Crystal; Symmetry; System; Method; Remark; Result
C-type Y2O3; -; vacancy-Ge pair (V_O–Ge_Y), lowest-energy configuration for each charge state; DD-r²SCAN; not checked against measurements; "Ω_rel for q = +3 with E_F at the valence-band maximum -7.5 Å^3; relaxation volume of the defect with charge +3, electron chemical potential at the CBM 6.5 Å^3; lowest (most negative or least positive) strain derivative of the formation energy among defect orientations, (001) biaxial tension, charge state +3, Fermi level at the valence band maximum 67 meV/%; largest (most positive) strain derivative of the formation energy among defect orientations, (001) biaxial tension, charge state +3, Fermi level at the valence band maximum 78 meV/%; strain derivative of the defect formation energy for uniaxial stress along [110] (tensile strain positive), charge state +3, E_F at the VBM, minimum over defect orientations -15 meV/%; max ∂E_form/∂ε for [110] uniaxial stress, tension positive, maximum taken over orientations, charge state q = +3, ε_F = VBM 76 meV/%"
β-Si3N4; -; C-C pair (C_N–C_N), lowest-energy configuration for each charge state; DD-r²SCAN; not checked against measurements; "relaxation volume ΔV_rel of the 0 charge state 4.1 Å^3; dE_f/dε for biaxial strain in the (001) plane, tension positive, q = 0 -322 meV/%; strain derivative of the defect formation energy under uniaxial tension along [100], charge state 0 -93 meV/%"
zinc-blende GaP; -; vacancy-Hf pair (V_Ga–Hf_Ga), minimum-energy geometry along the jump path; r2SCAN; "a rival form or path lies close; not checked against measurements"; "Ω_rel for q = -2 with E_F at the valence-band maximum -6.4 Å^3; relaxation volume of the defect with charge -2, electron chemical potential at the CBM -0.2 Å^3"
C; Fd-3m; Sn-Mg pair (Sn_C–Mg_C), lowest-energy configuration for each charge state; DD-r²SCAN; -; "relaxation volume ΔV_rel of the 0 charge state 22.4 Å^3; dE_f/dε for biaxial strain in the (001) plane, tension positive, q = 0 -1172 meV/%; strain derivative of the defect formation energy for uniaxial stress along [110] (tensile strain positive), charge state 0, minimum over defect orientations -747 meV/%; maximum ∂E_form/∂ε over orientations, uniaxial tension along [110] with lateral relaxation, charge state 0 -413 meV/%"
cubic Sc2O3; Ia-3; N-Al pair (N_O–Al_Sc), lowest-energy configuration for each charge state; r2SCAN; not checked against measurements; relaxation volume ΔV_rel of the 0 charge state -5.9 Å^3
cubic CaF2; -; Na-La pair (Na_Ca–La_Ca), lowest-energy configuration for each charge state; DD-r²SCAN; not checked against measurements; "Ω_rel for q = -1 with E_F at the valence-band maximum 15.4 Å^3; relaxation volume of the defect with charge -1, electron chemical potential at the CBM 4.1 Å^3"
c-Si; -; Te-Au pair (Te_Si–Au_Si), lowest-energy configuration for each charge state; HSE06; the spin is unsure; "Ω_rel for q = +1 with E_F at the valence-band maximum 15.8 Å^3; relaxation volume of the defect with charge +1, electron chemical potential at the CBM 13.0 Å^3; lowest (most negative or least positive) strain derivative of the formation energy among defect orientations, (001) biaxial tension, charge state +1, Fermi level at the valence band maximum -213 meV/%; largest (most positive) strain derivative of the formation energy among defect orientations, (001) biaxial tension, charge state +1, Fermi level at the valence band maximum -76 meV/%; strain derivative of the defect formation energy for uniaxial stress along [110] (tensile strain positive), charge state +1, E_F at the VBM, minimum over defect orientations -135 meV/%; max ∂E_form/∂ε for [110] uniaxial stress, tension positive, maximum taken over orientations, charge state q = +1, ε_F = VBM 17 meV/%"
CuAu-type InGaAs2; -; Ta atom occupying a Ga lattice site, ordered alloy, lowest-energy configuration for each charge state; DD-r²SCAN; not checked against measurements; "Ω_rel for q = +2 with E_F at the valence-band maximum 12.0 Å^3; relaxation volume of the defect with charge +2, electron chemical potential at the CBM 43.9 Å^3; slope of defect formation energy vs. (001) biaxial tensile strain, charge state +2, Fermi level at VBM -129 meV/%; strain derivative of the defect formation energy, dE_f/dε, for uniaxial tensile stress along [100] (tetragonal cell axes), q = +2, E_F at the VBM -63 meV/%"